PBEsol on HSE06 geometries run on 3C-GaP, vacancy on the gallium sublattice (VGa), charge -1, spin 1, about C3v symmetry, nucleus: P with 3 Ga at 2.34 to 2.36 Å, with the most spin, mean of 3 alike (remark: the isotropic part lacks core polarization; in a test radical the isotropic part was over 25% off the all-electron value) finished: ³¹P Fermi contact hyperfine constant = 190 MHz, axial hyperfine parameter b of phosphorus-31 (with A∥ = a + 2b) = 57.3 MHz